Calculated properties

compound, case, functional, remark, minimum O–Zr bond length [angstrom], largest bond length d(O–Zr) [angstrom], d(O–Al_ads) [angstrom]
hydroxylated monoclinic ZrO2 (-111) facet with 4.5 μ-OH groups per nm², "surface O atom (bonded to 3 Zr, and to Al of the adsorbate; 0.9 Å below the adsorbate-free surface's top heavy atom) beside the adsorbed product of the step O-H* + AlMe2Cl → O-AlMeCl* + CH4, areal coverage of 0.75 per square nanometer", r2SCAN+rVV10, the product may have lower forms, 2.19, 2.43, 1.81